Crystal  Case  Method  Interatomic distance from Cl to each of its 2 nearest Ga among the neighbours of Cl and of its original site [Å]  Cl···Ga contact distance for the 3rd to 4th closest of the Ga atoms adjacent to Cl or to its site before relaxation [Å]
GaP  Cl_P, neutral, Cl relaxed off the site  HSE  2.37  2.89